Q: What does r2SCAN+rVV10 give for the reaction PH3(g) → PH2* + H* (dissociative adsorption) at the two atoms of one dimer (bare Si and bare Si) on clean silicon (001) 2×1 surface with one antimony atom in the nearest like top-layer site not bonded to the site (in-plane supercell area 2.36 nm²)?
A: The zero-point correction to the transition-state energy (relative to the separated reactants) is 0.00 eV and the zero-point correction to the reaction energy (from the separated reactants to the product) is 0.06 eV.

Task: estimate the LDA result for ZrO₂:(Sc,F) in the polar Pca2₁ phase, 6.25% cation-site Sc and 3.12% anion-site F (zero external stress, single Zr₃₀Sc₂O₆₂F₂ SQS cell, lowest-lying free (unconstrained) switching path found, 32-f.u. cell) (remark: not checked against measurements).
Answer: switching barrier 44.5 meV per formula unit

Q: What does CCSD(T)//ωB97X-D3(BJ) give for the gas-phase ion-pair formation e⁻ + GeMe3I → GeMe2I⁺ + CH3⁻ + e⁻ (remark: not checked against measurements)?
A: The thermochemical threshold energy at 0 K is 10.11 eV.

Q: What does HISS + transition-state theory with a kT/h prefactor give for an unsaturated Si bond (backing atoms Ge, Ge, O) in the vicinity of the boundary between HfO₂/SiO₂ and Si₀.₇₅Ge₀.₂₅(001) constrained to the Si in-plane lattice parameter (0.4 Å into the Si0.75Ge0.25 from interface 4, the lower (001) face of Si0.75Ge0.25 against SiO2, total charge -1, reaction: Si-H → bare Si + H in a nearby bond) (remark: one path at one site in one model; the bonds that change differ from those named; the same calculation in HSE06 missed its lab check)?
A: The log10 of the zero-point-corrected reverse rate per second (at 125 °C) is 3.7 and the log10 of the zero-point-corrected reverse rate per second (at 400 °C) is 7.7.